First-principles data

* Li$_2$Sm$_2$Si$_3$(010) surface [Cmcm, #63]: r²SCAN γ$_{surf}$ 1.14 J/m2
* Ba$_2$Pd$_3$ [Cmce, #64]: r²SCAN ρ$_{ph}$(300 K) along the best-conducting direction (r2SCAN, SOC-corrected where applicable) 26.78 uOhm cm